Calculated properties

- AuSbSe2 (P3m1): LDA calculated energy gap 0.00 eV